Calculations on TiMo₃Ga₂C₂ in P3m1 with WC yield a density of electronic states g(E) within roughly 0.2 eV on either side of the Fermi level of 0.466 states/eV per atom.

With hybrid DFT (HSE06), we obtain for TaNbNi in Ima2 a density of electronic states g(E) within roughly 0.2 eV on either side of the Fermi level of 0.786 states/eV per atom.

Calculations on BaPdRhGe2 in I-4m2 with DFT (r2SCAN) yield a density of electronic states g(E) within roughly 0.2 eV on either side of the Fermi level of 0.605 states/eV per atom, a Drude plasma energy ħω_p averaged over directions of 3.525 eV, a Drude plasma frequency for light polarized in the basal plane of 3.934 eV, a ħω_p,c of 2.513 eV, a direction-averaged ρλ of 17.03 10⁻¹⁶ Ω m² and a ρλ figure of merit for basal-plane transport of 13.79 10⁻¹⁶ Ω m².

With PBEsol+SOC, we obtain for MnAl in P4/mmm a density of electronic states g(E) within roughly 0.2 eV on either side of the Fermi level of 0.995 states/eV per atom, a maximum atom-resolved spin moment of 1.819 μ_B and a maximum on-site orbital magnetic moment (absolute value) of 0.034 μ_B. As measured, MnAl (τ, P4/mmm) has an ordered moment of 1.94 μB (for Mn).

With DFT-PBEsol, we obtain for Ta₂Nb₂C₃ in R3m a density of electronic states g(E) within roughly 0.2 eV on either side of the Fermi level of 0.376 states/eV per atom, a shear modulus (VRH average) of 136.4 GPa, a Young's modulus (Voigt–Reuss–Hill average) of 352.9 GPa, an elastic stiffness constant C11 of 514.1 GPa, an elastic stiffness constant C12 of 173.8 GPa and an elastic stiffness constant C13 of 170.1 GPa.

With DFT (LDA), we obtain for SnZn3Se3Te in R3m a density of electronic states g(E) within roughly 0.2 eV on either side of the Fermi level of 0.192 states/eV per atom.

With HSEsol, we obtain for Ti₂Mo₂Ru in I4/mmm a density of electronic states g(E) within roughly 0.2 eV on either side of the Fermi level of 0.409 states/eV per atom.

Calculations on LaCu2Ga3 in P6/mmm (-1.6% biaxial strain in the (10-10) plane) with HISS yield a density of electronic states g(E) within roughly 0.2 eV on either side of the Fermi level of 0.229 states/eV per atom and an average in-plane stress (tensile positive) of -2.401 GPa.

With DFT (r2SCAN), we obtain for W₃Al₄ in I4/mmm a density of electronic states g(E) within roughly 0.2 eV on either side of the Fermi level of 0.592 states/eV per atom, a shear modulus (VRH average) of 89.02 GPa, a Young's modulus (Voigt–Reuss–Hill average) of 229.3 GPa, an elastic stiffness constant C11 of 237.1 GPa, an elastic stiffness constant C12 of 168.6 GPa and an elastic stiffness constant C13 of 130.1 GPa.

Calculations on Pt3SeS3Te2 in P3m1 (+2.4% biaxial strain in the (0001) plane, other dimensions held) with DFT (r2SCAN) yield a density of electronic states g(E) within roughly 0.2 eV on either side of the Fermi level of 0.369 states/eV per atom.

With DFT (r2SCAN), we obtain for WRuSiGe₃ in Cm a density of electronic states g(E) within roughly 0.2 eV on either side of the Fermi level of 0.366 states/eV per atom, a Drude plasma energy ħω_p averaged over directions of 4.054 eV and a direction-averaged ρλ of 16.22 10⁻¹⁶ Ω m².

With SCAN, we obtain for HfNi₃ in Pm3̄m a density of electronic states g(E) within roughly 0.2 eV on either side of the Fermi level of 0.270 states/eV per atom and a mean Fermi velocity ⟨v_F⟩ of 2.123 10⁵ m/s.

Calculations on La₂InSi in P4/mmm with r2SCAN+D3(BJ) yield a density of electronic states g(E) within roughly 0.2 eV on either side of the Fermi level of 0.587 states/eV per atom and a mean Fermi velocity ⟨v_F⟩ of 4.481 10⁵ m/s.

With hybrid DFT (HSE06), we obtain for Ti2TaZrN4 in I4/mmm (on the lattice of Ti2TaNbN4) a density of electronic states g(E) within roughly 0.2 eV on either side of the Fermi level of 0.336 states/eV per atom.

Calculations on LaPtSn in P6̄m2 with WC yield a density of electronic states g(E) within roughly 0.2 eV on either side of the Fermi level of 0.559 states/eV per atom and a mean Fermi velocity ⟨v_F⟩ of 4.197 10⁵ m/s.

With PBEsol+SOC, we obtain for Ir₂CuPtAl₄ in C222 a density of electronic states g(E) within roughly 0.2 eV on either side of the Fermi level of 0.320 states/eV per atom.

With DFT-PBEsol, we obtain for MnRu2As in Fm-3m a density of electronic states g(E) within roughly 0.2 eV on either side of the Fermi level of 0.615 states/eV per atom, a mean Fermi velocity ⟨v_F⟩ of 3.219 10⁵ m/s, a near-E_F spin polarization of 92.11 %, a shear modulus (VRH average) of 101.6 GPa, a Young's modulus (Voigt–Reuss–Hill average) of 267.7 GPa and an elastic stiffness constant C11 of 363.6 GPa.

Calculations on W3Al2 in P4/mbm (on the lattice of Ta3Al2) with DFT (r2SCAN) yield a density of electronic states g(E) within roughly 0.2 eV on either side of the Fermi level of 0.705 states/eV per atom.

Calculations on Hf2Ru6B in Fm-3m (on the lattice of Nb2Ru6B) with DFT (r2SCAN) yield a density of electronic states g(E) within roughly 0.2 eV on either side of the Fermi level of 1.047 states/eV per atom.

With DFT (r2SCAN), we obtain for Ag5Al3 in Cmmm a density of electronic states g(E) within roughly 0.2 eV on either side of the Fermi level of 0.214 states/eV per atom.

Calculations on AgCuZn₄ in P4/mmm with hybrid DFT (HSE06) (remark: doubtful: the k-mesh, or the interpolation on it, may be too coarse) yield a density of electronic states g(E) within roughly 0.2 eV on either side of the Fermi level of 0.372 states/eV per atom.

With DFT (LDA), we obtain for La₂O in P4/mmm a density of electronic states g(E) within roughly 0.2 eV on either side of the Fermi level of 0.849 states/eV per atom and a mean Fermi velocity ⟨v_F⟩ of 4.625 10⁵ m/s.

With rev-vdW-DF2, we obtain for Li₆Ag₂B in Fm3̄m a density of electronic states g(E) within roughly 0.2 eV on either side of the Fermi level of 0.415 states/eV per atom.

Calculations on ZrNi₄In in F4̄3m with DFT (LDA) yield a density of electronic states g(E) within roughly 0.2 eV on either side of the Fermi level of 0.831 states/eV per atom.